Q: What does detailed balance with unit sticking on RPBE//rev-vdW-DF2 give for Ir(hfac)(CO)2 adsorbed on Ir(211) (hfac: hexafluoroacetylacetonate) (remark: the same calculation in rev-vdW-DF2 missed its lab check on binding energies; some starts fell apart, so it may be short-lived)?
A: The log10 of the desorption rate constant in s⁻¹ (200 °C) is 0.7, the log10 of the desorption rate constant in s⁻¹ (300 °C) is 3.8 and the log10 of the desorption rate constant in s⁻¹ (400 °C) is 5.9.

Q: What does detailed balance with unit sticking on optB88-vdW//rev-vdW-DF2 give for cyclo[CH2CH2CH2CHCH]/MoSi2(10-11) (hexagonal, Si termination) (remark: the same calculation in rev-vdW-DF2 missed its lab check on binding energies)?
A: The log10 of the desorption rate constant in s⁻¹ (200 °C) is 3.4, the log10 of the desorption rate constant in s⁻¹ (300 °C) is 5.9 and the log10 of the desorption rate constant in s⁻¹ (400 °C) is 7.7.

Q: What does detailed balance with unit sticking on RPBE//rev-vdW-DF2 give for NiI2 adsorbed on Ni/Si-terminated NiSi(111) (remark: the same calculation in rev-vdW-DF2 missed its lab check on binding energies; some starts fell apart, so it may be short-lived)?
A: The log10 of the desorption rate constant in s⁻¹ (200 °C) is -13.2, the log10 of the desorption rate constant in s⁻¹ (300 °C) is -7.9 and the log10 of the desorption rate constant in s⁻¹ (400 °C) is -4.2.

Task: estimate the detailed balance with unit sticking on r2SCAN+rVV10//rev-vdW-DF2 result for cyclo[CH(CH3)CH2CH2CH2CH2]* on Rh(211) (remark: the same calculation in rev-vdW-DF2 missed its lab check on binding energies; the slab's lower magnetic state isn't used).
Answer: log10 of the desorption rate constant in s⁻¹ (200 °C) 5.2, log10 of the desorption rate constant in s⁻¹ (300 °C) 7.3 and log10 of the desorption rate constant in s⁻¹ (400 °C) 8.6

Q: What does detailed balance with unit sticking on r2SCAN+rVV10//rev-vdW-DF2 give for Ru(0001) with adsorbed SiF3CH3 (remark: the same calculation in rev-vdW-DF2 missed its lab check on binding energies)?
A: The log10 of the desorption rate constant in s⁻¹ (200 °C) is 11.1, the log10 of the desorption rate constant in s⁻¹ (300 °C) is 11.8 and the log10 of the desorption rate constant in s⁻¹ (400 °C) is 12.2.

Task: estimate the detailed balance with unit sticking on RPBE//rev-vdW-DF2 result for HN(CH3)2 adsorbed on the (131) surface of C54-phase TiSi2 with mixed Si/Ti termination (lattice parameters a < b < c) (remark: the same calculation in rev-vdW-DF2 missed its lab check on binding energies).
Answer: log10 of the desorption rate constant in s⁻¹ (200 °C) 7.6, log10 of the desorption rate constant in s⁻¹ (300 °C) 9.1 and log10 of the desorption rate constant in s⁻¹ (400 °C) 10.2

Q: What does detailed balance with unit sticking on r2SCAN+rVV10//rev-vdW-DF2 give for WOCl3(ads) on Si-terminated WSi2(112), tetragonal phase (remark: the same calculation in rev-vdW-DF2 missed its lab check on binding energies; the surface itself rearranges; some starts fell apart, so it may be short-lived)?
A: The log10 of the desorption rate constant in s⁻¹ (200 °C) is -14.7, the log10 of the desorption rate constant in s⁻¹ (300 °C) is -8.8 and the log10 of the desorption rate constant in s⁻¹ (400 °C) is -4.6.

Q: What does detailed balance with unit sticking on r2SCAN+rVV10//rev-vdW-DF2 give for Si2H6 on the Si-terminated (10-12) surface of NbSi2 (remark: the same calculation in rev-vdW-DF2 missed its lab check on binding energies; some starts fell apart, so it may be short-lived)?
A: The log10 of the desorption rate constant in s⁻¹ (200 °C) is 6.1, the log10 of the desorption rate constant in s⁻¹ (300 °C) is 7.9 and the log10 of the desorption rate constant in s⁻¹ (400 °C) is 9.1.

Task: estimate the detailed balance with unit sticking on RPBE//rev-vdW-DF2 result for AlH2I(ads) on Al3Sc(111) with Al/Sc termination (remark: the same calculation in rev-vdW-DF2 missed its lab check on binding energies; some starts fell apart, so it may be short-lived).
Answer: log10 of the desorption rate constant in s⁻¹ (200 °C) 4.7, log10 of the desorption rate constant in s⁻¹ (300 °C) 6.8 and log10 of the desorption rate constant in s⁻¹ (400 °C) 8.2

Q: What does detailed balance with unit sticking on rev-vdW-DF2 give for AlI3 adsorbed on Mo(111) (remark: this method missed its lab check on binding energies)?
A: The log10 of the desorption rate constant in s⁻¹ (200 °C) is -31.3, the log10 of the desorption rate constant in s⁻¹ (300 °C) is -22.9 and the log10 of the desorption rate constant in s⁻¹ (400 °C) is -17.0.

Task: estimate the detailed balance with unit sticking on rev-vdW-DF2 result for W(110) with adsorbed SiH2Br2 (remark: this method missed its lab check on binding energies; some starts fell apart, so it may be short-lived).
Answer: log10 of the desorption rate constant in s⁻¹ (200 °C) -13.4, log10 of the desorption rate constant in s⁻¹ (300 °C) -8.1 and log10 of the desorption rate constant in s⁻¹ (400 °C) -4.5

Task: estimate the detailed balance with unit sticking on optB88-vdW//rev-vdW-DF2 result for CH3C(CH2)OH(ads) on CoSi2(110) with Co/Si termination (remark: the same calculation in rev-vdW-DF2 missed its lab check on binding energies).
Answer: log10 of the desorption rate constant in s⁻¹ (200 °C) 4.3, log10 of the desorption rate constant in s⁻¹ (300 °C) 6.7 and log10 of the desorption rate constant in s⁻¹ (400 °C) 8.4

Task: estimate the detailed balance with unit sticking on r2SCAN+rVV10//rev-vdW-DF2 result for AlCl2I on the Al-terminated (110) surface of Al3Ta (remark: the same calculation in rev-vdW-DF2 missed its lab check on binding energies).
Answer: log10 of the desorption rate constant in s⁻¹ (200 °C) -9.0, log10 of the desorption rate constant in s⁻¹ (300 °C) -4.5 and log10 of the desorption rate constant in s⁻¹ (400 °C) -1.3

Q: What does detailed balance with unit sticking on optB88-vdW//rev-vdW-DF2 give for RuI3 on the Al-terminated (100) surface of RuAl (remark: the same calculation in rev-vdW-DF2 missed its lab check on binding energies; some starts fell apart, so it may be short-lived)?
A: The log10 of the desorption rate constant in s⁻¹ (200 °C) is -42.0, the log10 of the desorption rate constant in s⁻¹ (300 °C) is -31.5 and the log10 of the desorption rate constant in s⁻¹ (400 °C) is -24.2.

Task: estimate the detailed balance with unit sticking on rev-vdW-DF2 result for AlClI2(ads) on CoAl(110) with Al/Co termination (remark: this method missed its lab check on binding energies; an adsorbate has partly split; some starts fell apart, so it may be short-lived).
Answer: log10 of the desorption rate constant in s⁻¹ (200 °C) -19.1, log10 of the desorption rate constant in s⁻¹ (300 °C) -12.8 and log10 of the desorption rate constant in s⁻¹ (400 °C) -8.3

Task: estimate the detailed balance with unit sticking on r2SCAN+rVV10//rev-vdW-DF2 result for SiF3N(CH3)2 on the Si-terminated (110) surface of Mo3Si (remark: the same calculation in rev-vdW-DF2 missed its lab check on binding energies).
Answer: log10 of the desorption rate constant in s⁻¹ (200 °C) 10.6, log10 of the desorption rate constant in s⁻¹ (300 °C) 11.7 and log10 of the desorption rate constant in s⁻¹ (400 °C) 12.4

Task: estimate the detailed balance with unit sticking on r2SCAN+rVV10//rev-vdW-DF2 result for Cu(111) with adsorbed SiCl2 (remark: the same calculation in rev-vdW-DF2 missed its lab check on binding energies).
Answer: log10 of the desorption rate constant in s⁻¹ (200 °C) -8.1, log10 of the desorption rate constant in s⁻¹ (300 °C) -3.9 and log10 of the desorption rate constant in s⁻¹ (400 °C) -1.0

Task: estimate the detailed balance with unit sticking on optB88-vdW//rev-vdW-DF2 result for Al(CH3CH(CH2)CH3)2(Me-amd) adsorbed on Al-terminated θ-CuAl2(001) (Me-amd: N,N'-dimethylacetamidinate) (remark: the same calculation in rev-vdW-DF2 missed its lab check on binding energies).
Answer: log10 of the desorption rate constant in s⁻¹ (200 °C) 0.0, log10 of the desorption rate constant in s⁻¹ (300 °C) 3.9 and log10 of the desorption rate constant in s⁻¹ (400 °C) 6.6

Task: estimate the detailed balance with unit sticking on RPBE//rev-vdW-DF2 result for Al(C2H5)Cl2(ads) on RhAl(110) with Al/Rh termination (remark: the same calculation in rev-vdW-DF2 missed its lab check on binding energies).
Answer: log10 of the desorption rate constant in s⁻¹ (200 °C) 9.9, log10 of the desorption rate constant in s⁻¹ (300 °C) 11.2 and log10 of the desorption rate constant in s⁻¹ (400 °C) 12.0

Task: estimate the detailed balance with unit sticking on optB88-vdW//rev-vdW-DF2 result for CH3C(CH2)NC(CH3)NC(CH3)CH3 adsorbed on Ni-terminated δ-Ni2Si(100) (axes b < a < c) (remark: the same calculation in rev-vdW-DF2 missed its lab check on binding energies).
Answer: log10 of the desorption rate constant in s⁻¹ (200 °C) -8.6, log10 of the desorption rate constant in s⁻¹ (300 °C) -3.4 and log10 of the desorption rate constant in s⁻¹ (400 °C) 0.2

Q: What does detailed balance with unit sticking on optB88-vdW//rev-vdW-DF2 give for CH2NH(ads) on Ti5Si3(0001) with Si/Ti termination (remark: the same calculation in rev-vdW-DF2 missed its lab check on binding energies; the program warned about an electronic state)?
A: The log10 of the desorption rate constant in s⁻¹ (200 °C) is -11.0, the log10 of the desorption rate constant in s⁻¹ (300 °C) is -6.0 and the log10 of the desorption rate constant in s⁻¹ (400 °C) is -2.5.

Task: estimate the detailed balance with unit sticking on optB88-vdW//rev-vdW-DF2 result for SiF3N(CH3)2 on the Si-terminated (111) surface of NiSi2 (remark: the same calculation in rev-vdW-DF2 missed its lab check on binding energies).
Answer: log10 of the desorption rate constant in s⁻¹ (200 °C) 11.1, log10 of the desorption rate constant in s⁻¹ (300 °C) 12.0 and log10 of the desorption rate constant in s⁻¹ (400 °C) 12.6

Task: estimate the detailed balance with unit sticking on rev-vdW-DF2 result for CH3CH(CH3)NCHCH3(ads) on NiAl(110) with Al/Ni termination (remark: this method missed its lab check on binding energies).
Answer: log10 of the desorption rate constant in s⁻¹ (200 °C) 7.5, log10 of the desorption rate constant in s⁻¹ (300 °C) 9.2 and log10 of the desorption rate constant in s⁻¹ (400 °C) 10.3

Q: What does detailed balance with unit sticking on rev-vdW-DF2 give for H2O on the Si-terminated (110) surface of Mo5Si3 (remark: this method missed its lab check on binding energies)?
A: The log10 of the desorption rate constant in s⁻¹ (200 °C) is 11.1, the log10 of the desorption rate constant in s⁻¹ (300 °C) is 11.7 and the log10 of the desorption rate constant in s⁻¹ (400 °C) is 12.2.